Crystal	Space group	Method	Remark	Formation energy [eV/atom]	experimental value
hafnium zirconium oxide (HfZr3O8)	Immm	GGA-PBE	-	-3.39	-
lithium scandium oxide (LiScO2)	P41212	r2SCAN meta-GGA	-	-3.11	-
Al2B2N3P	Cm	GGA-PBE	-	-0.73	-
magnesium cadmium zinc oxide (MgCdZn3O5)	Cm	MACE-MPA-0 (machine-learned potential)	-	-1.71	-
cadmium zinc oxide (Cd2Zn3O5)	Imm2	MACE-MPA-0 (machine-learned potential)	-	-1.38	-
SnSSe	P3m1	PBE+D3(BJ)	-	-0.43	-
Ga2AsSb	P3m1	r2SCAN meta-GGA	-	-0.29	-
Mg2Cd2Se3S	Cm	GGA-PBEsol	-	-0.92	-
zirconium titanium oxide (ZrTiO4)	Pc	GGA-PBEsol	-	-3.31	ZrTiO4 (Pbcn): formation enthalpy -2024.1 kJ/mol, or -3.4964 eV/atom (298 K)
titanium cobalt palladium germanide (Ti3Co2PdGe3)	Amm2	SevenNet-0 (machine-learned potential)	-	-0.68	-
NbP	I41md	GGA-PBE	-	-1.03	-
H4NBr	P-43m	r2SCAN meta-GGA	-	-0.62	H4NBr (cubic, Pm-3m): formation enthalpy -270.7 kJ/mol, or -0.4676 eV/atom (298 K)
mercury zinc telluride (HgZnTe2)	R3m	GGA-PBEsol	-	-0.25	-
MgCaO2	R-3m	MACE-MPA-0+D3(BJ) (machine-learned potential)	-	-3.03	-
cerium zirconium oxide (CeZr3O8)	Pm-3m	GGA-PBEsol	-	-3.45	-
In4AlGaN6	Cm	GGA-PBE	-	-0.18	-
B12P6As3Bi2Sb	Pm	r2SCAN meta-GGA	-	0.00	-
tetragonal LaC2	-	PBE+D3(BJ)	doubtful: it includes the strain energy of another functional's geometry	-0.21	formation enthalpy -17 kcal/mol (298 K)
Cu-Zn compound Cu3Zn2	Immm	GGA-PBEsol	doubtful: it includes the strain energy of another functional's geometry	-0.08	-
Bi8O8Te3Se	C2/m	SevenNet-l3i5 (machine-learned potential)	-	-0.92	-
manganese vanadium phosphide (MnVP2)	Pmn21	GGA-PBE	doubtful: it includes the strain energy of another functional's geometry	-0.65	-
wurtz-stannite Li2CdGeO4	-	GGA-PBE	doubtful: it includes the strain energy of another functional's geometry	-1.74	-
La2ScAlO6	R-3	GGA-PBE	-	-3.35	-
In4BrClI2	Cm	GGA-PBE	doubtful: it includes the strain energy of another functional's geometry	-0.66	-
Ni-Cu-Sn compound Ni2CuSn	Ama2	GGA-PBE	doubtful: it includes the strain energy of another functional's geometry	-0.10	-
Mg4Si3GeN8	P1	SevenNet-l3i5+D3(BJ) (machine-learned potential)	-	-1.18	-
Cd8TeS3Se4	R3m	GGA-PBEsol	-	-0.54	-
Sn2PtS2Se4	Cm	vdW-DF-cx	doubtful: it includes the strain energy of another functional's geometry	-0.44	-
ScAlN2	C2/m	GGA-PBEsol	-	-1.58	-
HfTa2C3	P-3m1	GGA-PBEsol	-	-0.83	-
scandium aluminum indium nitride (Sc3Al2InN6)	Cm	r2SCAN meta-GGA	-	-1.46	-
calcium chromium tungsten oxide (Ca2CrWO8)	I-4m2	RPBE	-	-2.58	-